## electron-attachment-induced fragmentation of vapor-phase TaCl(NH$_{2}$) into Ta(NH$_{2}$)⁻ and neutral Cl
CCSD(T)//ωB97X-D3(BJ) results
remark: not checked against measurements; a ground state's spin is unsure
thermochemical onset at 0 K: 4.65 eV

## dissociative electron capture by gaseous AlH(OH$_{2}$) to form the AlH⁻ anion and neutral H$_{2}$O
CCSD(T)//ωB97X-D3(BJ) results
remark: not checked against measurements; a structure keeps a stray imaginary mode
thermochemical onset at 0 K: 0.16 eV

## gas-phase dissociative ionization e⁻ + AlMe2(acac) → AlMe2⁺ + acac + 2 e⁻, acac: acetylacetonato
r²SCAN-D4//ωB97X-D3(BJ) results
remark: not checked against measurements
thermochemical onset at 0 K: 12.05 eV

## gas-phase electron-impact dissociative ionization IrH(CO) + e⁻ → CO⁺ + IrH + 2e⁻
ωB97M-V//ωB97X-D3(BJ) results
remark: not checked against measurements; includes a large, rough spin-orbit shift
thermochemical onset at 0 K: 16.30 eV